Computed values

Calculations on Br hopping between interstitial positions in 4H-carborundum (singly negative) with DFT-r2SCAN yield a migration barrier within the (0 0 1) plane of 0.98 eV and an upper-bound migration barrier for 3D percolation of 1.80 eV.

Calculations on F hopping between interstitial positions in zincblende boron nitride (singly negative) with DFT-HSE06 (remark: r2SCAN's barrier changed by -0.42 eV from the smaller supercell to the larger, so it may not be converged in the cell's size; r2SCAN's value in the smaller cell, where this and the later corrections are taken, differs from the larger cell's by 0.39 eV; this method missed its lab check) yield a migration barrier in all three dimensions of 1.13 eV.